First-principles data

Within RPA@r2SCAN, InZrHfMg [Pmmm] is found to have an energy of mixing ΔE$_{mix}$ (reference states: MgZr$_{2}$In and MgHf$_{2}$In, both in space group P4/mmm) of -7.426 meV per atom.